Computed values

compound & symmetry & system & method & E$_{surf}$ [J/m2] \\
\hline
Sr$_{2}$SnSb$_{2}$ & P4/mbm & (100) facet, 8.2 Å thick & r2SCAN & 0.5 \\